Simulation summary

Formula & Symmetry & Case & Theory & Result \\
\hline
Fe1 O8 Sb1 Sn2 & Cmmm & - & r2SCAN+U & shear modulus 101 GPa; elastic modulus (E) 261 GPa \\
Si2Te3 & P-31m & (10-13) surface & r2SCAN+rVV10 & specific surface energy 0.26 J m-2 \\